{"compound": "triclinic C4H5N3O2", "space_group": "P1", "system": "-2% uniaxial strain along [010]", "method": "DFT-LDA", "calculated band gap [eV]": 2.27}
{"compound": "rhombohedral InGa4P3Bi2", "space_group": "R3m", "method": "TM", "density of states within about 0.2 eV of the Fermi level [states/eV per atom]": 0.093}
{"compound": "Cu2Al3", "space_group": "I4/mmm", "method": "rSCAN", "density of states within about 0.2 eV of the Fermi level [states/eV per atom]": 0.320}
{"compound": "SrMg4Ag5", "space_group": "P4/mmm", "method": "PET-OMat-S (machine-learned potential)", "elastic constant C44 [GPa]": 29.12, "Poisson's ratio (Hill average)": 0.312, "longitudinal speed of sound in a polycrystal [km/s]": 3.700, "transverse speed of sound in a polycrystal [km/s]": 1.933, "elastic Debye temperature [K]": 234.8}
{"compound": "TaNb3Ni8Cu4", "space_group": "Fmm2", "method": "r2SCAN meta-GGA", "density of states within about 0.4 eV of the Fermi level [states/eV per atom]": 0.581}
{"compound": "rock-salt SrO", "space_group": "Fm-3m", "expt.": "band gap = 6.0 eV", "method": "rev-vdW-DF2", "calculated band gap [eV]": 3.37}
{"compound": "triclinic C4H5BrClN3", "space_group": "P-1", "system": "at 1.5 GPa", "method": "HLE17", "calculated smallest direct gap [eV]": 2.632}
{"compound": "orthorhombic Rb2PdPtO4", "space_group": "Amm2", "system": "-2.4% biaxial strain in the (100) plane", "method": "SevenNet-0 (machine-learned potential)", "energy relative to the unstrained cell [meV/atom]": 4.612, "mean in-plane stress, positive in tension [GPa]": -1.407}
{"compound": "Ti2Nb3Ru5", "space_group": "P4/mmm", "system": "+4.5% shear strain between [001] and [110]", "method": "DFT (PBEsol)", "density of states within about 0.2 eV of the Fermi level [states/eV per atom]": 0.909, "energy relative to the unstrained cell [meV/atom]": 7.818, "shear stress [GPa]": 3.848}
{"compound": "trigonal HfTi2SnS8", "space_group": "P3m1", "system": "at 3 GPa", "method": "r2SCAN+D3(BJ)", "hole mass (harmonic mean over directions) [m_e]": 0.741}
{"compound": "tetragonal CeRhNiSnSb", "space_group": "P4/nmm", "method": "DFT (PBEsol)", "remark": "doubtful: the average over energy may be far from the value at the Fermi level itself, and can even change the other way", "density of states within about 0.2 eV of the Fermi level [states/eV per atom]": 2.316}
{"compound": "cubic NbRuCoAl", "space_group": "F-43m", "method": "GW (G0W0@PBE)", "density of states within about 0.2 eV of the Fermi level [states/eV per atom]": 0.521, "spin polarisation near the Fermi level [%]": 94.14}
{"compound": "tetragonal Fe4Pd4Pt5", "space_group": "I4/m", "method": "DFT (PBEsol)", "density [g/cm³]": 14.82, "mean distance to the nearest neighbour [Å]": 2.614, "lattice constant a [Å]": 9.710, "lattice constant c [Å]": 3.861, "mean distance from the Pt site to its 12 nearest neighbours [Å]": 2.707}
{"compound": "trigonal ScNb3C2P2", "space_group": "P3m1", "system": "+0.5% uniaxial strain along [1-100]", "method": "HSE06 hybrid DFT", "calculated band gap [eV]": 0.00}
{"compound": "Mn2IrCo2PtAl2", "space_group": "P-4m2", "method": "PBEsol+SOC", "net magnetic moment [μB/atom]": 1.12}
{"compound": "orthorhombic ordered Hf0.5Ti0.5Cr2", "space_group": "Pmma", "system": "-3% uniaxial strain along [100]", "method": "HSE06 hybrid DFT", "volume [Å³/atom]": 13.6}